Computed values

DFT (r2SCAN) predicts that vanadium digermanide in #139 has a lattice parameter a of 3.259 Å, a c-axis length of 8.173 Å, a theoretical density of 7.506 g/cm³, a mean nearest-neighbor separation of 2.637 Å and a minimum distance from V to any other atom of 2.653 Å.

hybrid DFT (HSE06) gives ZnB2GeO6 in R-3 a calculated band-gap energy of 6.06 eV.

DFT (r2SCAN) predicts that ordered Cs₁.₅Rb₀.₅KSb in #156 (remark: doubtful) has a hole conductivity effective mass (directional harmonic mean) of 1.363 m_e.

DFT (PBEsol) predicts that In3GaAs3Bi in P4/mmm has an enthalpy of formation of 0.06 eV per atom.

DFT-LDA predicts that VFe in #129 has a net spin moment of 0.70 μ_B/atom. In the lab, VFe (CuZn type, Pm-3m) shows a saturation moment per atom of 0.49 μB (0 K, ordered state).

DFT (PBEsol) gives Ca₂LaAgSe₄ in #65 (remark: doubtful) a hole conductivity effective mass (directional harmonic mean) of 0.517 m_e.

hybrid DFT (HSE06) gives ordered Mg₀.₅Zn₀.₅HfPt₂ in #166 an enthalpy of formation of -1.05 eV per atom.

PET-MAD-S 1.6 (machine-learned potential) predicts that MgLaAgGa2 in I-4m2 has a softest optical mode frequency at q = 0 (negative if unstable) of 70.35 cm⁻¹.